fluorinated (-111)-oriented slab of monoclinic ZrO2 with 18.0 × 10¹⁴ fluorine atoms per cm², reaction Zr* + 4 F* + 2 Si(CH3)3(OCH3)(g) → Zr vacancy + ZrF2(OCH3)2(g) + 2 SiF(CH3)3(g) at a top Zr atom (originally bonded to already come out onto the surface, 6.4 Å from its site, and has 6 F), in a rebuilt form of the surface, 1.33 nm² cell by HSE06-D3(BJ)//r²SCAN+rVV10 (remark: r2SCAN+rVV10 missed its lab check on which materials etch; the surface has many rebuilt forms, and lower ones may exist; the surface is metastable, as it has a lower form) → ΔE_overall per atom removed 2.17 eV
hcp Ru(0001) / L12 Al3Sc(111) junction, listed from the bottom up, matched at 13:3 surface cells, strained by up to 1.3%, each crystal's close-packed rows turned from the last one's by 16° by GGA-PBEsol (remark: the same calculation in r2SCAN missed its lab check; an idealized interface) → W_ad of the Ru/Al3Sc interface with Ru below 4.07 J/m²
bare Mo(110) versus amorphous Si3N4 with 4.3 NH2 and 4.3 NH per nm², initial uptake of MoCl5 after the inhibitor hexafluoroacetylacetone (enol) (100 Pa; a full layer wherever it stays), precursor at 10 Pa by transition-state theory on r²SCAN+rVV10 (no better than guessing on published processes) (remark: this method missed its lab check on sticking probabilities; first steps on ideal surfaces, not a film's selectivity; one patch of a glass that a learned potential made; the slab has a lower form; this approach missed its lab check on selectivity; uptake on Mo(110) is rough; uptake on Si3N4 is rough) → log10[uptake rate on Mo(110) / uptake rate on Si3N4] at 250 °C 4.1
Si (#227), Hf_Si at the (111) intrinsic stacking fault, charge 0 by r²SCAN (VASP) (remark: not checked against measurements; a lower structure may be missing) → segregation energy at the site closest to the fault plane (negative = bound) -0.401 eV, segregation energy at the lowest-energy site near the fault (negative = bound) -0.423 eV, change in fault energy per 1% of sites, estimated for a dilute random solid solution -18.7 mJ/m²
organosilicate glass (SiCOH) with one methyl group to each Si (modelled as Si22C22O33H66), reaction Si-O + NH3 → Si-NH2 + H-O of one molecule with one Si-O bond, at the bond with the lowest transition state found by PBE0-D3(BJ) on r²SCAN+rVV10 geometries (remark: barely checked against measurements; the glass is a bond-switching model; probably about 0.2 eV too low, to judge by coupled cluster on molecules) → activation energy relative to the molecule's lowest-energy state next to the bond 1.14 eV
amorphous hydrogenated silicon carbonitride (a-SiCN:H) containing 21 at.% hydrogen (Si46N32C26H28 model), reaction Si-C + NH3 → Si-NH2 + H-C of one molecule with one Si-C bond, at one 1.96 Å bond picked for a low transition state, with the attacked Si bonded to 1 H and 3 C, and the leaving C to 4 Si at angles of 87°, 99° and 117° to the bond by transition-state theory on r²SCAN+rVV10 (remark: not checked against measurements; the glass is a bond-switching model; other bonds change too; the highest of 2 saddles; rough, as the saddle's unstable mode wasn't resolved; no tunnelling or back reaction) → base-10 logarithm of the ZPE-inclusive rate prefactor in s⁻¹ at 25 °C 10.2, base-10 logarithm of the ZPE-inclusive rate prefactor in s⁻¹ at 400 °C 10.4, base-10 logarithm of the ZPE-inclusive rate prefactor in s⁻¹ at 900 °C 10.4
low quartz (SiO2), Fe_i center, in its lowest form at each charge by DD-r²SCAN (remark: not checked against measurements) → relaxation volume of the defect with charge +2, electron chemical potential at the VBM 4.3 Å^3, V_rel (q = +2, E_F = CBM) 45.6 Å^3
an O vacancy in amorphous InGaZnO4 of low density (5.24 g/cm³) by HSE06 (relaxed in HSE06) (remark: a learned potential made the glass; not checked against measurements) → site-to-site standard deviation of the minimum single-hop vacancy migration barrier, q = +2 0.30 eV
a-In-Zn-O (In:Zn = 1:3) containing an O_i defect, at a site where it rests at charge 0 as a peroxide ion, with O bonded to Zn at 1.98 Å, Zn at 2.04 Å, Zn at 2.42 Å, and O bonded to Zn at 1.98 Å, Zn at 2.04 Å, Fermi level at the conduction band minimum, against ½O2 by HISS (remark: a learned potential made the glass; not checked against measurements, and a related check on crystals missed; a single hole may be bound too weakly; one site in one model) → formation energy at charge -1 0.82 eV
aqueous-phase deprotonation reaction [Ni(H2O)6]²⁺ → [Ni(OH)(H2O)5]⁺ + H⁺ by ωB97M-V/C-PCM//B3LYP-D4 with no outer waters and a literature proton hydration energy (remark: the same calculation in ωB97M-V/SMD missed its lab check) → negative base-10 logarithm of the acid dissociation constant at 25 °C 6.5
Si(CH3)(N(C(CH3)(NCH3))(CH3)) adsorbed on Ni(111) by rev-vdW-DF2 → q_ads (Bader) 0.40 e, work function shift on adsorption at 1 adsorbate per 0.85 nm² -1.99 eV, highest harmonic vibrational frequency of the adsorbate 3077 cm-1
amorphous Al2O3 with 7.2 OH per nm², C atom (in C2H5; bonded to 3 H and C) of reacted ZnEt2 (split into C2H5Zn (on O) and C2H5 (on Al)), coverage 0.45 per nm² by r²SCAN ΔSCF on r²SCAN+rVV10 geometries (remark: not checked against measurements; one small patch, and a learned potential made the glass; the surface is metastable, as it has a lower form; other products may be lower) → core-level C 1s binding-energy shift (relative to C bonded to 3 H and C in gaseous ZnEt2) -0.91 eV, initial-state part of the C 1s shift (relative to C bonded to 3 H and C in gaseous ZnEt2) -0.08 eV, final-state (screening) part of the C 1s shift (relative to C bonded to 3 H and C in gaseous ZnEt2) -0.83 eV
Cl on O's site in amorphous In-Ga oxide (In:Ga = 3:1), at an O site originally bonded to Ga at 1.97 Å, In at 2.12 Å, In at 2.19 Å, In at 2.32 Å, Fermi level at the conduction band minimum, against ½Cl2 and ½O2 by HSE06 (relaxed in HSE06) (remark: a learned potential made the glass; not checked against measurements; one site in one model; includes a lasting rearrangement of the glass) → formation energy at charge -1 3.39 eV
In2O3 (amorphous), In atom (neighbours O at 2.12, 2.15, 2.17, 2.17, 2.18 and 2.20 Å; nearest metal In at 3.15 Å; 2.85 Å from the defect) at interstitial H (charge +1; as a hydroxyl; nearest metals In at 2.5 Å, In at 2.6 Å, In at 2.7 Å, In at 2.7 Å and In at 2.7 Å) by LAK ΔSCF on r²SCAN geometries (remark: not checked against measurements; a learned potential made the glass; without the cell's charged background, about 0.2 eV higher per unit of positive charge) → In 3d core-level binding energy shift relative to the In average in the defect-free film 0.00 eV
surface decomposition of SiClI2* to SiI2* + Cl* on the Si termination of tetragonal-phase MoSi2(112) by harmonic transition-state theory on optB88-vdW//rev-vdW-DF2 (remark: the same calculation in rev-vdW-DF2 missed its lab check on barriers; the saddle is mainly another motion than the bond's breaking) → log10 k_f(200 °C) in s⁻¹ 10.1, log10 k_f(300 °C) in s⁻¹ 10.5, log10 k_f(400 °C) in s⁻¹ 10.8
bare Cu(111), reaction Hf(NO3)4 → HfN4O12* (with its ring open) at a full inhibitor layer of acetylacetone (enol) (bound by Hacac → C5H7O2* + ½ H2; 2.7 per nm²), less one molecule per cell,, 1.48 nm² cell by optB88-vdW//r²SCAN+rVV10 (remark: not checked against measurements) → adsorbed-product state energy with respect to the isolated reactants -3.09 eV